First-principles data

polar dissociation of an isolated RuCl₃Br molecule to RuCl₃⁺ and Br⁻ by electron impact | CCSD(T)//ωB97X-D3(BJ) (remark: not checked against measurements; some of this molecule's thresholds have a large triples correction; a ground state's spin is unsure) | thermodynamic threshold energy at 0 K: 8.19 eV
reaction 20 CuAl2(s) + [Al(N(CH3)2)3]2(g) → 4 Al4C3(s) + 20 CuAl(s) + 6 AlN(s) + 18 H2(g) | r2SCAN+rVV10//rev-vdW-DF2 (remark: this method missed its lab check, putting depositions too far uphill) | electronic energy change of the reaction, ΔE: -15.95 eV | reaction Gibbs energy at 200 °C with all gaseous species at partial pressures of 1 bar: -27.90 eV | reaction Gibbs energy at 300 °C with all gaseous species at partial pressures of 1 bar: -29.53 eV | reaction Gibbs energy at 400 °C with all gaseous species at partial pressures of 1 bar: -31.19 eV
alpha-Al2O3 (space group R-3c), Mg on Al's site, charge -1, no free-carrier scattering, 1e20 defects/cm³ | PBEsol (partly with r2SCAN force constants) + T-matrix and Boltzmann transport (remark: the same calculation in r2SCAN missed its lab check on dopants that give free carriers; the defect's scattering is probably a little low) | mean phonon-defect scattering rate τ⁻¹ at a frequency of 2 THz: 0.047 ns⁻¹ | mean phonon-defect scattering rate τ⁻¹ at a frequency of 3 THz: 0.25 ns⁻¹ | mean phonon-defect scattering rate τ⁻¹ at a frequency of 4 THz: 0.86 ns⁻¹ | mean phonon-defect scattering rate τ⁻¹ at a frequency of 6 THz: 7.2 ns⁻¹ | mean phonon-defect scattering rate τ⁻¹ at a frequency of 8 THz: 25 ns⁻¹ | mean phonon-defect scattering rate τ⁻¹ at a frequency of 12 THz: 64 ns⁻¹
cobalt disilicide (CoSi₂) (space group #225), Ge randomly substituted for Si, Si-site fraction 4%, overall site fraction 2.9/100, no phonons, direction-averaged | r2SCAN + Kubo-Greenwood on PBEsol geometries (remark: not checked against measurements; the extrapolation to zero broadening is over 20% unsure; unreliable and perhaps mostly an artifact, as the method gives even the perfect crystal a sizable resistivity) | residual resistivity ρ_0: 0.98 μΩ·cm | specific residual resistivity of the defects ρ_0/c: 0.34 μΩ cm per % of sites
Si0.5Ge0.5(100)-(2×1), with one H on each dimer atom, after replacing 6.5 H per nm² by Br, 1.23 nm² cell | rev-vdW-DF2//r2SCAN+rVV10 (remark: one random arrangement of the alloy; r2SCAN+rVV10 missed its lab check on level shifts) | shift of the vacuum level from the unmodified surface, relative to the potential deep in the slab: 0.97 eV
SeF₄⁺ formation from gaseous SeOF₄⁺ by neutral loss of O | ωB97M-V//ωB97X-D3(BJ) (remark: not checked against measurements) | dissociation energy at 0 K: 1.96 eV
zinc-blende GaP (space group F-43m), interstitial Na | HSE06 (remark: a lower state may be missing; this method missed its lab check) | most positive thermodynamically stable charge state: 1 e | q_min (lowest stable charge state): 0.00 e
gas-phase reaction SnH₂(NH₂)⁻ → SnH₂ + NH₂⁻ | ωB97M-V//ωB97X-D3(BJ) (remark: not checked against measurements) | dissociation energy at 0 K: 3.18 eV
amorphous porous organosilicate (SiCOH) with a 2:3 molar ratio of methyl groups to silicon (Si₂₇C₁₈O₄₅H₅₄ structural model), one Xe atom, TS geometry at one supercell's bottleneck, centred 2.45 Å from the nearest atom of the empty host, with a closest Xe–H contact of 2.88 Å | r2SCAN+rVV10 (remark: the glass is a bond-switching model; the top is approximate, as no saddle converged) | Xe Bader charge: 0.02 e | maximum host-atom displacement: 0.64 Å | host strain energy: 0.05 eV
O vacancy near the interface of SiO₂ on the polar faces of GaN, 1.2 Å into amorphous SiO₂ from interface 1 (Ga face, (0001), of GaN), site bonded to 1 Ga + 1 Si | HSE06 (remark: one site in one model; a metastable level; this method missed its lab check) | vertical transition level relative to the valence band maximum of GaN, q = +1 → +2: 1.33 eV | relaxation energy after the vertical transition from charge +1 to +2: 1.29 eV | mass-weighted distortion ΔQ (+2/+1): 4.2 amu^½ Å
tantalum(III) nitride (TaN) (space group #187), WC structure, under uniaxial compressive stress along [101̄0] | r2SCAN | smallest tantalum–nitrogen separation at maximum stress between atoms that were neighbours at zero strain: 2.11 Å | d_max(Ta–N) at peak stress over pairs that are neighbors at zero strain: 2.25 Å
the aqueous cleavage of the Si-O bond of Si(OH)3-OZr(OH)3 (a cluster model of a silicate of Zr) by acid hydrolysis with H3O⁺, 3 further explicit waters, etchant at 1 mol/L, associative path | PBE0-D3(BJ)/SMD//B3LYP-D4 (remark: this method missed its lab check; includes the metal's uptake of water; the metal may hold too few waters; forms with a further bridge, which can be much lower, were left out) | Gibbs free energy of association of the separated reactants into the reactant complex at 25 °C: -42.2 kJ/mol | Gibbs free energy of the first transition state (Si-O bond formation) relative to the separated reactants at 25 °C: 35.5 kJ/mol | ΔG for forming the first intermediate, an adduct, from the separate reactants at 25 °C: 24.8 kJ/mol | ΔG(separated reactants → adduct Int2) at 25 °C: 13.9 kJ/mol | Gibbs free energy change from the isolated reactants to transition state 3 (silicon–oxygen bond scission) at 25 °C: 29.7 kJ/mol | G_rel of the product complex (25 °C, reference: infinitely separated reactants): -23.5 kJ/mol
extra H atom at an interstitial site near the amorphous HfO₂/amorphous InGaZnO₄ interface, 1.8 Å from interface 1 in a-HfO₂, bonded to 1 O for q = +1 and to 1 In + 1 Zn for q = -1 | r2SCAN (remark: one site in one model; one charge is only metastable; its depth differs with its charge; the same calculation in HSE06 missed its lab check) | E_t − E_v (+1/-1), a-InGaZnO₄: 2.98 eV
the reaction Ru(C6H6)(chd)* → Ru(cyclo[CCHCHCHCHCH])(chd)* + H* on Ru(0001), chd: 1,3-cyclohexadiene | r2SCAN+rVV10//rev-vdW-DF2 (remark: the same calculation in rev-vdW-DF2 missed its lab check) | reaction barrier measured from the adsorbed reactant: 0.74 eV | apparent activation energy relative to the gas-phase reactant: -1.41 eV
polar dissociation of an isolated Nb(SiH₃)Cl₄ molecule to Nb(SiH₃)Cl₃⁺ and Cl⁻ by electron impact | ωB97M-V//ωB97X-D3(BJ) (remark: not checked against measurements) | thermodynamic threshold energy at 0 K: 7.38 eV
H₃O⁺-assisted Si–N bond scission by HF in water at a corner SiF-NH unit of the silicon nitride cage cluster Si₄(NH)₆ with its remaining corners capped by H, microsolvated by 3 additional H2O, c(preassociated etchant) = 1 mol/L, associative path | LC-ωPBE-D3(BJ)/SMD//B3LYP-D4 (remark: this method missed its lab check; the change with temperature is unreliable; ωB97M-V's Si-N barriers are far below those from measured etch rates) | log10(k_Eyring/s⁻¹) per bond at 80 °C with 1 mol/L pre-associated etchant: 10.8
H atom transfer from adsorbed AlH(CH₃)Cl to the Al-terminated RuAl(100) surface, leaving Al(CH₃)Cl* | optB88-vdW//rev-vdW-DF2 (remark: the same calculation in rev-vdW-DF2 missed its lab check) | reaction barrier measured from the adsorbed reactant: 0.99 eV | apparent activation energy relative to the gas-phase reactant: -1.30 eV
F⁻-induced Si–O bond scission in the SiO₂ model cluster Si(OSiH₃)₃-OH in water, associative attack at 1 molar etchant, with 3 more water molecules included explicitly | r2SCAN-D4/SMD//B3LYP-D4 (remark: this method missed its lab check; the change with temperature is unreliable) | common logarithm of the transition-state theory (TST) rate per bond per second in 1 molar etchant at 80 °C: -0.6
SiH₂I₂/hydroxylated m-ZrO₂(1̄11), bridging OH density 4.5 nm⁻², molecular adsorption, coverage 0.75 nm⁻² | r2SCAN+rVV10 (remark: at best metastable, as a reacted form is lower in r2SCAN+rVV10; a bond of the surface opens) | surface deformation energy: 1.44 eV | adsorbate distortion energy: 2.50 eV | interaction term of the adsorption energy, with adsorbate and surface in their deformed geometries: -5.96 eV | E_c^nl contribution to E_ads: -0.47 eV | ΔZPE_ads: 0.06 eV | maximum harmonic frequency of the adsorbate: 2015 cm^-1
Sc in place of Ga paired with O in place of N at the 180° domain wall on (10-10) in wurtzite GaN, the zigzag inversion boundary IDB*, charge +1, defect at (0.333, 0.667, 0) and (-0.333, 0.333, 0) of the non-polar parent's cell, one defect per 99 Å² of wall | r2SCAN+rVV10 (remark: not checked against measurements; uncorrected for its images' field, which can attract the wall) | defect–domain-wall binding energy (positive = attractive): 0.286 eV | absolute energy difference between the two domains: 0.000 eV
isolated neutral Kr–Rb diatomic system, ΔE = E_pair − ΣE_atom, lowest electronic state identified | scalar-relativistic MP2 (remark: not checked against measurements) | interaction energy at a separation of 1.3 Å: 69.63 eV | interaction energy at a separation of 1.4 Å: 51.05 eV | interaction energy at a separation of 1.5 Å: 37.86 eV | interaction energy at a separation of 1.6 Å: 27.92 eV | interaction energy at a separation of 1.8 Å: 15.22 eV | interaction energy at a separation of 2 Å: 8.197 eV
bare C54-TiSi2(001), N atom (bonded to 2 Si and 3 Ti of the surface) of reacted NF3 (split into N (on Si and Ti), F (on Si) and 2 × F (on Ti)), coverage 0.64 per nm² | r2SCAN ΔSCF on r2SCAN+rVV10 geometries (remark: its lab check passed, but had no case like this; the thin slab distorts; the surface is metastable, as it has a lower form; other products may be lower) | N 1s BE (vs. E_F, one-point calibration to experiment): 397.48 eV
rutile cell of 8 TiO₂ formula units in which silicon replaces 3 of the titanium atoms, SQS, no configurational averaging, zero stress, space group: P1̄ | r2SCAN+rVV10 (remark: not checked against measurements; functionals give different space groups) | normalized projection of the VBM onto O atoms: 0.97 | CBM Ti fraction: 0.89 | CBM O fraction: 0.09
the aqueous cleavage of the Si-Si bond of Si(SiH3)(OH)F-SiH3 (a cluster model of silicon) by F⁻, 3 further explicit waters, etchant at 1 mol/L, associative path | ωB97M-V/SMD//B3LYP-D4 (remark: this method missed its lab check) | Δ‡G at 25 °C (greatest increase from the reactants or any preceding local minimum): 42.7 kJ/mol | common logarithm of the transition-state theory (TST) rate per bond per second in 1 molar etchant at 25 °C: 5.3 | log k_2 (Eyring, per bond, k_2 in M⁻¹ s⁻¹, 25 °C, infinite dilution): 5.3
NiAl(110) (CsCl structure type) with a single Al atom adsorbed per surface supercell, simulation cell covering 93 Å² of surface | r2SCAN + Boltzmann transport (remark: this method missed its lab check on pure metals) | 1 - p (0 for a specular surface): 0.446 | direction-averaged (ρ − ρ_bulk)·d per surface of a thick film: 6.18 μΩ cm nm | resistivity increase due to surface scattering times film thickness, per surface, for thick films carrying current along [001]: 4.56 μΩ cm nm | resistivity increase due to surface scattering times film thickness, per surface, for thick films carrying current along [11̄0]: 7.80 μΩ cm nm | defect cross-section for diffuse scattering: 22.4 Å² | added resistivity × thickness versus the clean surface, scaled to one defect per nm²: 3.10 μΩ cm nm
HI on partially silylated alpha-cristobalite SiO₂(101) with 2.4 OSiMe3 and 2.4 OH per nm², molecular adsorption, coverage 0.61 nm⁻² | r2SCAN+rVV10 (remark: one of several forms of this termination) | surface deformation energy: 0.10 eV | adsorbate distortion energy: 0.01 eV | interaction term of the adsorption energy, with adsorbate and surface in their deformed geometries: -0.47 eV | E_c^nl contribution to E_ads: -0.24 eV | ΔZPE_ads: 0.04 eV | maximum harmonic frequency of the adsorbate: 2062 cm^-1
gas-phase ion-pair formation e⁻ + SiH3(Me-amd) → SiH2(Me-amd)⁺ + H⁻ + e⁻, Me-amd: N,N'-dimethylacetamidinato | r2SCAN-D4//ωB97X-D3(BJ) (remark: not checked against measurements) | thermodynamic threshold energy at 0 K: 7.52 eV
reaction Mo(CH2CHCH2)Cp(CO)2(g) + 3/2 (CH3)2NNH2(g) → Mo(s) + 13/6 CH3CHCH2(g) + 3/2 CH3NCH2(g) + 3/2 HCN(g) + 2 CO(g) | rev-vdW-DF2 (remark: this method missed its lab check, putting depositions too far uphill) | electronic energy change of the reaction, ΔE: 3.53 eV | reaction Gibbs energy at 200 °C with all gaseous species at partial pressures of 1 bar: -0.71 eV | reaction Gibbs energy at 300 °C with all gaseous species at partial pressures of 1 bar: -1.50 eV | reaction Gibbs energy at 400 °C with all gaseous species at partial pressures of 1 bar: -2.29 eV
antipolar orthorhombic (Pbca) HfO2 with Ba on 3.12% of the cation sites and compensating vacancies on 1.56% of the O sites, clamped to the polar phase's (111) plane at +3% biaxial strain, in its own lowest orientation, one quasi-random Hf31BaO63 cell | HSE06 on r2SCAN+rVV10 geometries (remark: not checked against measurements) | theoretical E_g (counting any defect levels): 5.74 eV
3.12 cat.% Y + 3.12 cat.% Ga co-doped tetragonal ZrO₂ (P42/nmc) with compensating O vacancies on 1.56% of O sites, σ = 0, single SQS configuration, Zr₃₀YGaO₆₃ | r2SCAN+rVV10 (remark: not checked against measurements) | orientationally averaged ε_∞: 5.03
gaseous SiH3SiH, name: silylsilylene | ωB97X-D3(BJ) | Hirshfeld atomic charge of central Si: 0.15 e | Hirshfeld partial charge on the terminal hydrogen bound to the central silicon: -0.09 e | Hirshfeld charge of the silyl group: -0.06 e
low-density amorphous structure of InGaZnO₄ at 5.53 grams per cubic centimetre, In atom (neighbours O at 2.06, 2.19, 2.27 and 2.30 Å; nearest metal In at 3.19 Å; 2.27 Å from the defect) with the most spin in its sphere at an O vacancy (charge +1; the missing O was bonded to 1 In, 1 Ga and 1 Zn; nearest metals In at 2.3 Å, Zn at 2.3 Å, Ga at 2.6 Å, Zn at 3.2 Å and Zn at 3.4 Å) | HSE06 on r2SCAN geometries (remark: not checked against measurements; a learned potential made the glass; it may ionize in a larger cell; this method's Ga and In couplings were 30 to 70% too small in two measured radicals; the isotropic part lacks core polarization) | A_iso(¹¹⁵In): 5722 MHz | smallest-magnitude eigenvalue of the In-115 hyperfine matrix: 5636 MHz | principal value of A(¹¹⁵In) with the second-largest magnitude: 5643 MHz | ¹¹⁵In hyperfine interaction along the principal axis of strongest coupling: 5888 MHz